formula  symmetry  system  method  remark  result
Al3Ni2  P-3m1  random vacancies on the Al sublattice, 12.0 defects per 100 lattice sites, i.e. 20% of the Al sublattice  GGA-PBEsol  the lattice partly rebuilt itself on relaxing; a cell changed shape, which a film might not allow  RMS atomic displacement from lattice sites 1.15 angstrom; largest principal strain against the perfect crystal at equal volume (in any cell, uncertain by up to 2 points) 11.4 %
an O vacancy in amorphous In-Ga-Zn oxide (In:Ga:Zn = 2:1:2)  -  161-atom sample no. 1  HSE06 + transition-state theory with r²SCAN prefactors  a learned potential made the glass; not checked against measurements; corrected for the glass's own relaxation  log10 of the defect diffusion coefficient in cm²/s for charge state +2 at 100 °C -18.7; log10 of the defect diffusion coefficient in cm²/s for charge state +2 at 200 °C -15.2; log10 of the defect diffusion coefficient in cm²/s for charge state +2 at 300 °C -13.0; log10 of the defect diffusion coefficient in cm²/s for charge state +2 at 400 °C -11.4
Si  Fd-3m  B on Si's site at the perfect 60° dislocation, Burgers vector 1/2⟨110⟩, line along ⟨110⟩, glide plane (111), core structure: glide set, with a 5/7 ring and its core atoms paired along the line, one defect per 15.4 Å of line  r²SCAN  this method missed its lab check  defect–dislocation interaction energy, attraction counted as positive, Fermi energy 0.21 eV above the valence band edge 0.56 eV; defect–dislocation interaction energy, attraction counted as positive, Fermi energy 0.34 eV above the valence band edge 0.56 eV
the aqueous cleavage of the Si-O bond of Si(OSiH3)3-OH (a cluster model of SiO2) by water  -  3 further explicit waters, in pure water, associative path  ωB97M-V/SMD//B3LYP-D4  this method missed its lab check  electronic energy of the adduct (third intermediate) referenced to the infinitely separated reactants -11.7 kJ mol⁻¹; TS4 electronic energy relative to infinitely separated reactants (Si-O bond scission) -4.2 kJ mol⁻¹; electronic energy change from the isolated reactants to the product complex -36.3 kJ mol⁻¹
6.25 cat.% Y-doped tetragonal HfO2 (P42/nmc) with 1.56% compensating plus 3.12% uncompensated vacancies on the O sites  -  fully relaxed, single Hf30Y2O61 SQS  HSE  not checked against measurements; the tetragonal cell is distorted, and is tetragonal only on average; the cell is held, and may deform if free  mean high-frequency relative permittivity 4.66
Ce-doped antipolar orthorhombic Pbca Hf0.5Zr0.5O2 with 9.38% of the cation sites occupied by Ce  -  fully relaxed, single Zr15Hf14Ce3O64 SQS  r²SCAN+rVV10  -  mean Ce charge state from Bader partitioning, positive for electron loss 2.41 e; mean Hf charge state from Bader partitioning, positive for electron loss 2.73 e; mean Zr charge state from Bader partitioning, positive for electron loss 2.69 e; mean O charge state from Bader partitioning, positive for electron loss -1.34 e
β-silicon nitride  -  vanadium-on-Si substitution, under the most favourable growth conditions for the dopant, Δμ_V = -1.68 eV and Δμ_Si = -1.6 eV relative to the elemental phases  r²SCAN with HSE06 band edges  not checked against measurements  formation energy in the +1 charge state with the Fermi level at the valence band maximum 0.09 eV; formation energy in the 0 charge state with the Fermi level at the valence band maximum 1.71 eV; formation energy in the -1 charge state with the Fermi level at the valence band maximum 4.75 eV; formation energy in the -2 charge state with the Fermi level at the valence band maximum 9.98 eV; energy of defect formation with the Fermi level at the gap centre 1.71 eV
organosilicate glass (SiCOH) with CH2 as a quarter of its bridges (modelled as Si32C16O48H32)  -  reaction Si-O + HBr → Si-Br + H-O of one molecule with one Si-O bond, at one 1.62 Å bond picked for a low product, with the attacked Si bonded to 4 O, and the leaving O to 2 Si at an angle of 131° to the bond, in the product  r²SCAN+rVV10  the glass is a bond-switching model  Bader charge on Si at the site of attack 3.16 e; atoms-in-molecules (AIM) net charge of the leaving oxygen -1.49 e; Bader charge on the Br atom of the molecule -0.71 e; Bader effective charge of the H atom that undergoes transfer 0.66 e